GGA-PBEsol predicts that diffusion of the Si self-interstitial along the coincidence interface of tetragonal WSi2(110) with N-terminated TiN(111) (4:9 coincidence cell, rotation angle 0.2°, TiN strained by 1.2% and 0.4%) (remark: the same calculation in r2SCAN missed its lab check; an idealized interface) has an E<sub>segr</sub> vs the same defect in bulk WSi<sub>2</sub> (<0 = bound) of -6.29 eV.